DFT results

We ran scalar-relativistic ωB97M-V on an isolated pair of neutral As and Hf atoms (lowest electronic state found, relative to the separate atoms) (remark: not checked against measurements) and found that its interaction energy (0.8 Å apart) is 478.8 eV and its interaction energy (0.9 Å apart) is 293.5 eV.
When an In atom (with a share of the trapped electrons; neighbours O at 2.05, 2.10 and 2.15 Å; nearest metal In at 2.81 Å; 3.07 Å from the defect) at interstitial H (charge -1; as a hydroxyl; nearest metals In at 2.6 Å, In at 2.6 Å, Ga at 2.7 Å, Zn at 2.8 Å and In at 3.1 Å) in a-In–Ga–Zn–O with cation ratio In:Ga:Zn = 3:1:2 is calculated with LAK on r2SCAN geometries (remark: such values missed their lab check, which had only other elements; a learned potential made the glass; it may ionize in a larger cell; metals trap two of the electrons, and in HSE06 such forms are almost never as stable as charge +1), the quadrupole coupling C_Q of ¹¹⁵In is 234 MHz and the field-gradient asymmetry η is 0.72.
When the Σ25 [11-2](534) symmetrical tilt grain boundary in face-centered cubic iridium is calculated with PBEsol (remark: the same calculation in r2SCAN missed its lab check), the grain boundary energy is 1.715 J/m².
We ran r2SCAN on an O atom (bonded to 2 In, 1 Ga and 1 Zn; 2.42 Å from the defect) at interstitial H (charge +1; as a hydroxyl; nearest metals Zn at 2.3 Å, In at 2.5 Å, Zn at 2.6 Å, Ga at 2.6 Å and Zn at 2.8 Å) in glassy InGaZnO4 (remark: not checked against measurements; a learned potential made the glass; without the cell's charged background, about 0.2 eV higher per unit of positive charge; with the core hole its sign may differ) and found that its initial-state O 1s binding-energy shift (relative to its element's mean in the defect-free film) is 0.59 eV and its initial-state O 1s binding-energy shift (relative to the same atom without the defect) is -0.18 eV.
When the initial uptake of HfCl4 after the inhibitor aniline (100 Pa; a layer with a one-molecule gap in each cell wherever it stays) on bare NiSi(010), in the setting Pnma, whose b is the shortest axis versus amorphous SiO2 with 4.1 OH per nm² (precursor partial pressure 10 Pa) is calculated with transition-state theory on r2SCAN+rVV10 (no better than guessing on published processes) (remark: this method missed its lab check on sticking probabilities; first steps on ideal surfaces, not a film's selectivity; one patch of a glass that a learned potential made; the limits are for a further step that takes 1 s or no time; the slab has a lower form; this approach missed its lab check on selectivity; uptake on NiSi(010) may be too low), the lower limit of log10 of the uptake rate on NiSi(010) over that on SiO2 (150 °C) is -4.0, the lower limit of log10 of the uptake rate on NiSi(010) over that on SiO2 (250 °C) is -6.5, the lower limit of log10 of the uptake rate on NiSi(010) over that on SiO2 (350 °C) is -8.1, the upper limit of log10 of the uptake rate on NiSi(010) over that on SiO2 (150 °C) is 0.0, the upper limit of log10 of the uptake rate on NiSi(010) over that on SiO2 (250 °C) is 0.0 and the upper limit of log10 of the uptake rate on NiSi(010) over that on SiO2 (350 °C) is 0.0.
We ran HSE06 ΔSCF on r2SCAN geometries on a Ga atom (neighbours O at 1.82, 1.89, 1.95, 2.04 and 2.04 Å; nearest metal Ga at 3.11 Å; 2.0 Å from the defect) at an O vacancy (charge +2; the missing O was bonded to 3 Ga; nearest metals Ga at 1.7 Å, Ga at 2.0 Å, Ga at 2.0 Å, Ga at 3.0 Å and Ga at 3.5 Å) in glassy Ga2O3 (remark: not checked against measurements; a learned potential made the glass; includes a lasting rearrangement of the glass; without the cell's charged background, about 0.2 eV higher per unit of positive charge) and found that its core-level Ga 2p binding-energy shift (relative to its element's mean in the defect-free film) is 0.20 eV.
We ran PBEsol on r2SCAN geometries on an added Al atom in a-SiCN:H (H content 21 at.%) (+2 charge state, Fermi level at the middle of the gap, averaged over supercells using the most stable site in each) (remark: not checked against measurements; the glass is a bond-switching model; the guest binds to a flaw of the glass in some cells; charge or spin leaves the guest in some cells; the glass settled further in some cells; this method may prefer other sites) and found that its solution energy (against bulk Al) is 0.15 eV and its solution energy (against a free Al atom) is -3.66 eV.
We ran PBEsol ΔSCF on r2SCAN geometries on an N atom (bonded to 5 Ta at 2.14 to 2.30 Å; in the electrode's outer plane) in a stack of amorphous SiO2 film with TaN(001) top and bottom electrodes and 4.0 × 10¹⁴ cm⁻² of extra oxygen (remark: atoms' shifts narrowly missed their lab check; one small model of the interface) and found that its core-level N 1s binding energy (from the Fermi level, calibrated to one measured line) is 397.67 eV, its core-level N 1s binding-energy shift (relative to the mean line inside the electrode) is -0.65 eV, its initial-state part of the N 1s shift (relative to the mean line inside the electrode) is -0.59 eV and its final-state (screening) part of the N 1s shift (relative to the mean line inside the electrode) is -0.06 eV.
When (CH3)3CN-covered Mo(111) (cell cross-section 1.55 nm^2) is calculated with r2SCAN+rVV10//rev-vdW-DF2 (remark: not checked against measurements), the mean formation energy per adsorbate (4.5 per nm², against CH4(g), NH3(g) and H2(g)) is 2.37 eV.
We ran transition-state theory on r2SCAN+rVV10 on the reaction O-H* + GeH4 → O-GeH3* + H2 on amorphous SiO2 with a methylated surface, used as a model of SiOCH, having 2.8 Si-CH3 and 1.4 OH per square nanometer (in-plane cell area 1.45 nm², pressure of the gas 10 Pa) (remark: this method missed its lab check on sticking probabilities; one patch of a glass that a learned potential made; the slab may have a lower form) and found that its log10 of the net rate per site in s⁻¹, ignoring competing reactions (150 °C) is -18.5, its log10 of the net rate per site in s⁻¹, ignoring competing reactions (250 °C) is -14.7, its log10 of the net rate per site in s⁻¹, ignoring competing reactions (350 °C) is -12.0 and its log10 of the net rate per site in s⁻¹, ignoring competing reactions (450 °C) is -10.1.
When a surface Si atom (bonded to 4 Ni and Si, and to C of the adsorbate; 0.1 Å above the adsorbate-free surface's top heavy atom) beside intact adsorbed Pt(MeCp)Me3 on bare, unpassivated NiSi(010) (space group No. 62, Pnma setting, b shortest) (adsorbed at an areal density of 0.89/nm²) is calculated with r2SCAN+rVV10 (remark: the thin slab distorts; the surface is metastable, as it has a lower form; partly dissociated, with a bond stretched by over 18%; at best metastable, as a reacted form is lower), the shortest bond length Si-Ni is 2.26 Å, the longest bond length Si-Ni is 2.45 Å, the bond length Si-Si is 2.47 Å and the bond length Si-C (to the adsorbate) is 1.97 Å.
We ran RPBE on rescaled rev-vdW-DF2 geometries on Mo in place of one Nb atom 1.2 Å below the Si-terminated NbSi2(10-12) surface (remark: the same calculation in rev-vdW-DF2 missed its lab check on pure metals) and found that its substitution energy (Mo taken from solid Mo, Nb returned to solid Nb) is 0.29 eV and its segregation energy (from the like site 4.1 Å deep, negative if this site is favored) is -0.02 eV.